formula  space group  method  V/N [Å³/atom]
LiSrAl3N4  P-1  HSE06  11.4